First-principles data

| formula | space group | functional | remark | formation energy referenced to the R3m phases of NaNCO and LiNCO [meV per atom] |
|---|---|---|---|---|
| NaLi2N3C3O3 | Cm | r2SCAN | doubtful: it includes the strain energy of another functional's geometry | 6.658 |
| monoclinic LiNa2N3C3O3 | Cm | PW91 | doubtful: it includes the strain energy of another functional's geometry | 3.403 |